Computed values

Formula	Case	Method	Remark	Mean energy of the second-lowest majority-spin Ce f level in the conduction band (above the valence band edge) [eV]	Bottom of the second-lowest majority-spin Ce f level in the conduction band (above the valence band edge) [eV]	Top of the second-lowest majority-spin Ce f level in the conduction band (above the valence band edge) [eV]	Filling of the second-lowest majority-spin Ce f level in the conduction band [%]	Share on Ce of the second-lowest majority-spin Ce f level in the conduction band [%]
Pmc21 MgZnO2 doped with 2.6×10^21 cm^-3 Ce on Zn sites (12.5% substitution)	ordered alloy, neutral dopants in a periodic supercell, undoped r2SCAN lattice parameters, without SOC	r2SCAN meta-GGA	not checked against measurements; dopant states pin the Fermi level, so the carrier count is an estimate	5.36	4.72	6.37	0.0	86